Simulation summary

formula, symmetry, system, method, remark, result
amorphous Si3N4 with 4.3 NH2 and 4.3 NH per nm², -, "bis(ethylbenzene)molybdenum adsorbed on a full inhibitor layer of butanal (bound by butanal → C4H8O*; 0.9 per nm²), 1.16 nm² cell", transition-state theory on HSE06-D3(BJ)//r2SCAN+rVV10, not checked against measurements; crowded by its periodic images; one patch of a glass that a learned potential made; the slab has a lower form; with estimated vibrations, molecular desorption activation energy from the local Arrhenius slope at 250 °C 1.16 eV; log10 k_des (k_des in s⁻¹) for desorption of the intact molecule at 150 °C 4.7; log10 k_des (k_des in s⁻¹) for desorption of the intact molecule at 250 °C 7.3; log10 k_des (k_des in s⁻¹) for desorption of the intact molecule at 350 °C 9.1
low-density amorphous InGaZnO4 (4.75 g/cm³), -, "O atom (bonded to 3 In and 1 Zn; 3.39 Å from the defect) at interstitial H (charge +1; as a hydroxyl; nearest metals In at 2.8 Å, In at 2.8 Å, Ga at 2.8 Å, In at 2.9 Å and Ga at 2.9 Å)", LAK on r2SCAN geometries, "such values missed their lab check; a learned potential made the glass; the sign means little, as η is near 1", ¹⁷O quadrupolar coupling constant C_Q 1.62 MHz
polar Pca2₁ Hf0.5Zr0.5O2 with cation-site fractions of 6.25% Al and 6.25% Ta, -, "zero stress, one Hf14Zr14Al2Ta2O64 special quasirandom structure (SQS)", r²SCAN, not checked against measurements, tr(ε∞)/3 4.84
α-molybdenum disilicide, -, Mo-site Ni, PBEsol, not checked against measurements, "relaxation volume -2.2 Å^3; dE_f/dε for biaxial strain in the (001) plane, tension positive 32 meV/%; ∂E_form/∂ε for [100] uniaxial loading with free lateral relaxation, tensile strain positive 12 meV/%"
"Hf_Sc in Al3Sc(111) (Al/Sc-terminated, site depth 2.6 Å)", -, -, rev-vdW-DF2, this method missed its lab check on pure metals, substitution energy of Hf for Sc relative to bulk Hf and bulk Sc 0.18 eV; energy of the impurity at this site relative to the same kind of site 4.9 Å deep (negative means more stable here) -0.01 eV
isolated system of one neutral cobalt atom and one neutral cadmium atom, -, "lowest-energy state found, classical scattering from the repulsive branch, Co incident on Cd at rest, as a function of laboratory energy", scalar-relativistic r2SCAN, not checked against measurements, stopping cross section due to elastic nuclear collisions at 152 eV 295 eV Å²; stopping cross section due to elastic nuclear collisions at 457 eV 546 eV Å²; stopping cross section due to elastic nuclear collisions at 1524 eV 981 eV Å²; stopping cross section due to elastic nuclear collisions at 4573 eV 1600 eV Å²
amorphous In-Ga-Zn oxide (In:Ga:Zn = 3:2:1), -, "Zn atom (neighbours O at 1.98, 2.06, 2.09 and 2.19 Å; H at 1.81 Å; nearest metal In at 3.15 Å; 1.81 Å from the defect) at interstitial H (charge -1; as H on metal; nearest metals Zn at 1.8 Å, In at 1.9 Å, Ga at 2.9 Å, Zn at 3.1 Å and In at 3.1 Å)", LAK on r2SCAN geometries, "such values missed their lab check; a learned potential made the glass; usually not the lowest form at this charge; the sign means little, as η is near 1", ⁶⁷Zn quadrupolar coupling constant C_Q 6.2 MHz; quadrupolar asymmetry parameter ηQ 0.97
2H-MoTe2, P63/mmc, C on Mo's site, HSE06, this charge state isn't settled, "nearest-neighbour C–Mo distance, charge state -1 1.97 Å; off-center displacement of C (charge state -1) 2.68 Å; nearest-neighbour C–Te distance, charge state -2 2.16 Å; off-center displacement of C (charge state -2) 0.87 Å"
Zn_4 cluster adsorbed on Ru(0001), -, unreacted on the surface, RPBE, "the same calculation in r2SCAN+rVV10 missed its lab check; a larger cell may hold a lower, longer shape", energy of the heaped or upright form less the flat-lying form 0.75 eV
"HCl adsorbed on Si(111), with one Cl on each top Si atom", -, "coverage 0.87 per nm², intact", RPBE-D3//r2SCAN+rVV10, not checked against measurements, "E_slab+ads − E_slab − E_ads,free -0.15 eV"
zinc-blende InSb, F-43m, "Mo on In's site, with the pure elements as reservoirs", r2SCAN+rVV10 with HSE06 band edges, an unsure finite-size correction; not checked against measurements, E_form (EF at midgap) 2.62 eV; equilibrium charge state for a mid-gap Fermi level 1 e
"t-ZrO2 (110) slab in vacuum (P42/nmc, 6 cation layers)", -, "orientation given for a 3.6 × 3.6 × 5.2 Å bulk cell, each surface carrying 1 adsorbed HF per 26 Å²", r2SCAN+rVV10, not checked against measurements; it may have no barrier to the lower form; only metastable, "magnitude of the cation off-centring relative to the anions, parallel to the surface, at the centre of the film 0.029 Å; abs. OOP polar displacement, cations vs. anions, film center 0.000 Å"
surface-hydroxylated α-Al2O3(0001) with bridge-bonded OH at an areal density of 15.3 nm⁻², -, "band of the Al-O stretch of OH bonded to two Al and Hf (mixed with the motion of the slab's own bonds; skeletal bend at Al bonded to six O; one mode per cell) at the reacting site before the step O-HfCl3* + H2O → O-HfCl2(OH)* + HCl (earlier: HfCl4 binds at O-H and loses Cl as HCl), simulation cell of 1.4 nm²", r2SCAN+rVV10, "not checked against measurements; less sure, as it couples to atoms that were held", IR intensity per cell with the field normal to the surface 12 km/mol
a Si dangling bond (backed by two O and one Ge) near the interface of SiO2 on Ge(001), -, "1.1 Å into the amorphous SiO2 from interface 2, total charge 0, reaction: Si• + HF → Si-F + H", r²SCAN, "one path at one site in one model; the released atom ends up bonded, not free; only H's modes are counted, with one too many at the saddle; not checked against measurements", "zero-point energy contribution to the forward reaction barrier for hydrogen (¹H) -0.063 eV; zero-point energy contribution to the forward reaction barrier for deuterium -0.044 eV; zero-point energy correction to the reverse barrier for hydrogen -0.073 eV; ΔZPE‡_rev (D) -0.052 eV; ΔE_ZPE (reaction, H) 0.011 eV; zero-point vibrational energy (ZPVE) correction to the energy of reaction, deuterium case 0.008 eV"
dissociation of an isolated MnCl(CO)5 molecule into Mn(CO)5 and Cl⁻ upon capture of a free electron, -, -, ωB97M-V//ωB97X-D3(BJ), not checked against measurements, thermochemical threshold at 0 K -0.19 eV
CoI2* → CoI* + I* on Al/Co-terminated CoAl(110), -, -, harmonic transition-state theory on optB88-vdW//rev-vdW-DF2, the same calculation in rev-vdW-DF2 missed its lab check on barriers; the program warned about an electronic state, "log10 of the reverse rate constant in s⁻¹ at 300 °C, per site at unit coverages 7.9"
α-quartz SiO2, P3221, "C on O's site next to Ge on Si's site, charge 0, spin 1, about C1 symmetry", PBEsol on HSE06 geometries, such values missed their lab check; not corrected for spin contamination, electron spin dipole-dipole part of the fine-structure parameter D 21899 MHz; absolute value of the rhombic ZFS parameter E (spin-spin part) 356 MHz
Ni(CH3CH(CH3)NC(CH3)NC(CH3)CH3) adsorbed on Al/Ni-terminated NiAl(110), -, -, rev-vdW-DF2, this method missed its lab check, "E_f (vs. Ni(s), CH4(g), NH3(g), H2(g)) 6.90 eV"
Zn_Al in the outermost atomic layer of Al(111), -, -, BEEF-vdW on rescaled rev-vdW-DF2 geometries, the same calculation in rev-vdW-DF2 missed its lab check on pure metals, substitution energy of Zn for Al relative to bulk Zn and bulk Al -0.05 eV; energy of the impurity at this site relative to the same kind of site 4.7 Å deep (negative means more stable here) -0.19 eV
isolated system of one neutral strontium atom and one neutral osmium atom, -, "lowest electronic state found, relative to the separated-atom limit", scalar-relativistic CCSD(T), "not checked against measurements; lacks spin-orbit coupling, which matters here", interaction energy at a separation of 1.8 Å 4.029 eV; interaction energy at a separation of 2 Å 0.807 eV
gallium(III) nitride, -, "Cl interstitial, Δμi = 0 for all elements, relative to the elemental phases", r2SCAN with HSE06 band edges, a lower state may be missing; not checked against measurements, E_form (EF at midgap) 5.93 eV; equilibrium charge state for a mid-gap Fermi level 1 e
wurtzite Ga0.75Sc0.25N containing 4.17 at.% yttrium relative to total cations, -, "zero stress, one Ga34Sc12Y2N48 special quasirandom structure (SQS)", PBEsol, the same calculation in r2SCAN+rVV10 missed its lab check, in-plane optical dielectric constant (perpendicular to c) 6.25; out-of-plane optical dielectric constant (parallel to c) 6.41
"hydroxylated monoclinic HfO2(-111), with 2.3 terminal OH and 2.3 bridging OH per nm²", -, "adsorbed product of the step O-Hf(NEtMe)3* → O-Hf(NEtMe)(NMeCHMe)* + HNEtMe (earlier: Hf(NEtMe)4 binds at O-H and loses NEtMe as HNEtMe), coverage 0.76 per nm²", r2SCAN on r2SCAN+rVV10 geometries, the product may have lower forms, E_vac(with adsorbate) − E_vac(without adsorbate) -0.62 eV
4H-silicon carbide, "P6_3mc, hexagonal", "C vacancy next to Si-site B, hk pair with h on the C sublattice and k on the Si sublattice, net magnetic moment 1 μB when the charge is 0 and 0 μB when it is -1", HSE06, -, "generalized coordinate change ΔQ, charge states 0/-1 1.67 amu^½ Å; peak atomic displacement for the 0/-1 charge-state pair 0.22 Å"